SiC₂N₄ (No. 224), +3.6% biaxial strain in the (111) plane, other dimensions held
functional: G0W0+BSE
remark: doubtful: the result may have an error that comes from the set-up or the analysis
median energy of the optical transitions: 7.607 eV

Rb3KIn4P4H4 (R3m)
functional: PET-OMAD-S (machine-learned potential)
remark: without LO-TO splitting
top optical phonon: 1429 cm-1

Os2PO5 (I41/amd), -1% uniaxial strain along [001]
functional: DFT-r2SCAN
lattice constant a: 5.441 Å
lattice constant c: 12.64 Å
density: 8.723 g/cm³
mean distance to the nearest neighbour: 1.738 Å
shortest distance from P to its first shell of neighbours: 1.531 Å
longest distance from P to its first shell of neighbours: 1.531 Å

AgAuZnSiS4 (I-4), +1% biaxial strain in the (001) plane
functional: DFT-HSE06
mean electron mass: 0.21 m_e